Computed values

r2SCAN meta-GGA gives a Ga atom (bonded to 4 O at 1.82 to 1.88 Å) (the lower in coupling of 2 such) in underdense amorphous InGaZnO₄ of density 4.75 g/cm³ (pristine, quenched model 7) (remark: such values missed their lab check; a learned potential made the glass) a quadrupole coupling C_Q of ⁷¹Ga of -10.6 MHz and a field-gradient asymmetry η of 0.55.